Computed values

RPBE//rev-vdW-DF2 gives the reaction Ir(EtCp)(cod)* → Ir(cyclo[CCH2CH2CHCHCH2CH2CH])(EtCp)* + H* on Ir(211) precovered with 1.1 (EtCp) per nm² (1.82 nm² cell, cod: 1,5-cyclooctadiene) (remark: the barrier may be far too high, as the path may not begin at the reactant's lowest pose; the layer rearranges into a higher form than its reference, and a lower one may exist; the search may have missed a lower arrangement of the layer; the clean surface was searched harder than the layer) an energy of the transition state less that on the clean surface, both relative to the gas of 2.20 eV. rev-vdW-DF2 predicts that the reaction MoH2(EtCp)2* + O* → MoH2(cyclo[C(CH2CH2)CHCHCHCH])(EtCp)* + OH* on Mo(110) precovered with 9.1 O per nm² (1.75 nm² cell) (remark: this method missed its lab check on clean surfaces' barriers; the clean surface's cell may differ in width) has an energy of the transition state less that on the clean surface, both relative to the gas of 1.92 eV. r²SCAN+rVV10//rev-vdW-DF2 gives the reaction Ru(CH2CHCHCH2)(PhEt)* → Ru(CH2CHCHCH2)* + PhEt* on Ru(10-15) precovered with 1.2 PhEt per nm² (1.69 nm² cell, PhEt: ethylbenzene) (remark: the same calculation in rev-vdW-DF2 missed its lab check on clean surfaces' barriers; the barrier may be too high, as the path starts above the reactants' lowest state; the saddle has no imaginary mode on a rigid slab; the clean surface's value is doubtful) an energy of the transition state less that on the clean surface, both relative to the gas of 0.57 eV. r²SCAN+rVV10//rev-vdW-DF2 gives H loss from adsorbed N2H4 to give NH2NH* and H* on Rh(211) after preadsorption of 1.7 C5H5 per nm² (1.78 nm² cell) (remark: the same calculation in rev-vdW-DF2 missed its lab check on clean surfaces' barriers; the search may have missed a lower arrangement of the layer; the slab's lower magnetic state isn't used; the clean surface's cell may differ in width) an energy of the transition state less that on the clean surface, both relative to the gas of 0.22 eV.